Computed values

When Ta3NbCo8 (R3m, rhombohedral) (no spin) is calculated with r²SCAN, the calculated band gap is 0.00 eV.